Q: What does r2SCAN meta-GGA give for interstitial O at the 90° Shockley partial in C (Fd-3m) (Burgers vector 1/6⟨112⟩, line along ⟨110⟩, glide plane (111), core structure: glide set, with the double-period reconstruction, one defect per 10.1 Å of line)?
A: The nearest-neighbour distance of O in the bulk, charge state 0 is 1.27 Å, the Löwdin atomic charge on O in the bulk (q = 0) is -0.30 e and the bulk defect relaxation volume (q = 0) is 10.0 Å^3.

Q: What does r2SCAN meta-GGA give for O substituting for C at the Si-core basal-plane 90° Shockley partial in CSi (P63mc, No. 186) (4H polytype, Burgers vector 1/3⟨1-100⟩, line along ⟨11-20⟩, glide plane (0001), core structure: glide set, with the single-period reconstruction, one defect per 12.3 Å of line)?
A: The nearest-neighbour distance of O in the bulk, charge state +2 is 2.00 Å and the Löwdin atomic charge on O in the bulk (q = +2) is -0.68 e.

Q: What does r2SCAN meta-GGA give for interstitial O at the Sb core of the 90° Shockley partial in GaSb (F-43m) (Burgers vector 1/6⟨112⟩, line along ⟨110⟩, glide plane (111), core structure: glide set, with the double-period reconstruction, one defect per 17.3 Å of line)?
A: The nearest-neighbour distance of O in the bulk, charge state 0 is 1.81 Å, the Löwdin atomic charge on O in the bulk (q = 0) is -0.79 e and the bulk defect relaxation volume (q = 0) is 14.4 Å^3.